DFT results

## rock-salt InAs in Fm-3m, neutral indium vacancy (VIn), 32-atom cell, As-rich growth conditions
DFT (PBEsol) results
remark: doubtful
formation enthalpy: 1.50 eV

## EuFe2P2 in I4/mmm, neutral Fe vacancy, 25-atom cell
r2SCAN meta-GGA results
remark: doubtful
electronic density of states near the Fermi level (within about 0.4 eV): 1.131 states/eV per atom
spin polarization near the Fermi level: 58.00 %
M_tot per cell: 34.41 μ_B
max. atomic spin moment m_s: 6.409 μ_B

## PbCd3SSe3 in Pmm2
AM05 results
remark: doubtful: it includes the strain energy of another functional's geometry
formation energy: -0.48 eV per atom

## NbMo4 (100) surface in I4/m, 10.6 Å thick
DFT (PBEsol) results
electronic density of states near the Fermi level (within about 0.2 eV): 0.925 states/eV per atom

## CuC4N2H4Cl2, neutral carbon-on-nitrogen antisite (CN) in a sheet, 26-site supercell
TASK results
ionization potential: 5.87 eV

## BaAu2GaGe (100) surface in P4/nmm, 4.6 Å thick
HSE12s+SOC results
theoretical E_gap: 0.00 eV

## Rh2Ni in Pmmn
MACE-MPA-0 (machine-learned potential) results
frequency of the lowest Γ-point optical mode (negative values denote imaginary frequencies): 88.32 cm-1

## Ti2V3C4 in C2/m
PBEsol+DMFT results
largest long-lived d-shell local moment in the paramagnetic state: 0.103 μ_B
largest instantaneous d-shell moment m_inst: 1.733 μ_B

## TiCr2Mn in F-43m, neutral chromium-on-titanium antisite (CrTi), 32-site supercell
DFT (PBEsol) results
mean radial shift ⟨Δr⟩ of the defect's first neighbours (negative if inward): -0.048 Å
maximum atomic displacement in the host lattice: 0.060 Å

## ZnO in P3m1, Ag substituting for Zn, 1 in 18
r2SCAN meta-GGA results
theoretical maximum bandgap in the neighbourhood of the Fermi energy: 0.872 eV
theoretical energy gap between occupied and unoccupied states: 0.000 eV
expt.: undoped ZnO (phase not stated): band gap = 3.2 eV (probably optical gap)

## Pd2AuSn4 (110) surface in C2/m, 7.5 Å thick
DFT (PBEsol) results
remark: doubtful
electronic density of states near the Fermi level (within about 0.2 eV): 0.495 states/eV per atom

## Pd7Ag5 in Pmm2, platinum-for-palladium substitution (PtPd) (site 1 of 5), 1-in-21 replacement
HSE06 hybrid DFT results
energy of substitution: 0.18 eV

## YBiO4 in P2/c
r2SCAN meta-GGA results
formation energy: -2.21 eV per atom

## CoNi4 in I4/m, (100) surface, 8.2 Å film
HSE06 hybrid DFT results
remark: doubtful: it includes the strain energy of another functional's geometry
surface formation energy: 2.04 J/m2

## CaMgGe in Pnma, (001) surface, 8.3 Å film
DFT (PBEsol) results
ionization potential: 2.69 eV

## SrCl4 in P-1, (100) surface, 5.1 Å film
HSE06 hybrid DFT results
electron affinity: 4.05 eV

## HfPtNiZn in F-43m
r2SCAN meta-GGA results
electronic density of states near the Fermi level (within about 0.4 eV): 0.566 states/eV per atom

## In2Al2NAs3 in Amm2
SOGGA results
electronic density of states near the Fermi level (within about 0.4 eV): 0.177 states/eV per atom

## YAg8 (101) surface in I4/mmm, 7.6 Å thick
HSE06 hybrid DFT results
remark: doubtful
electronic density of states near the Fermi level (within about 0.2 eV): 0.413 states/eV per atom

## NaCl-type NpN, yttrium-for-neptunium substitution (YNp), 1-in-16 replacement
DFT (PBEsol) results
energy of substitution: -1.32 eV

## MgScNi in P4/mmm
DFT (PBEsol) results
electronic density of states near the Fermi level (within about 0.2 eV): 0.676 states/eV per atom

## tetragonal zircon BiVO4
PET-OMat-S+D3(BJ) (machine-learned potential) results
bulk modulus: 122 GPa
expt.: BiVO4 (C2/c): bulk modulus = 150 GPa

## Pd2Au3AgIn3 in P-62m, neutral silver-on-indium antisite (AgIn), vs. pure elements, 27 atoms/cell
HSE06 hybrid DFT results
remark: doubtful: it includes the strain energy of another functional's geometry
formation enthalpy: 0.24 eV

## Cd2ZnTe3 in P1, vanadium-for-zinc substitution (site 2 of 2), 1-in-4 replacement
HSE06 hybrid DFT results
theoretical maximum bandgap in the neighbourhood of the Fermi energy: 1.169 eV
theoretical energy gap between occupied and unoccupied states: 1.169 eV
M_tot per cell: 3 μ_B
max. atomic spin moment m_s: 2.708 μ_B

## Ir2RhNiAl4 in P4mm, neutral iridium-on-nickel antisite (IrNi), vs. pure elements, 32 atoms/cell
DFT (PBEsol) results
formation enthalpy: -0.51 eV

## Cu2GeS3 in Fdd2
r2SCAN meta-GGA results
V/N: 18.3 Å³ per atom

## Sc2S2BrI, sheet
HISS results
remark: doubtful
electron affinity: 3.97 eV

## Hf2Ti2GeSi7 in C2, neutral Si vacancy (next to 1 Ge, 3 Hf, 4 Si and 2 Ti), 24-atom cell
r2SCAN meta-GGA results
electronic density of states near the Fermi level (within about 0.4 eV): 0.431 states/eV per atom

## FeN4 (110) surface in P-1, 5.3 Å thick
HSE06 hybrid DFT results
max. atomic spin moment m_s: 3.138 μ_B

## SrSbAsO6 in P312, neutral As interstitial, 27-atom cell
optB86b-vdW results
M_tot per cell: 1 μ_B
max. atomic spin moment m_s: 0.142 μ_B

## Hf2TiO6 in P42/mnm, (001) surface, 18.7 Å film
HLE17 results
electron affinity: 3.51 eV

## post-perovskite MgGeO3, indium-for-germanium substitution (InGe), In doping level: 25%
WC results
M_tot per cell: 1 μ_B
max. atomic spin moment m_s: 0.200 μ_B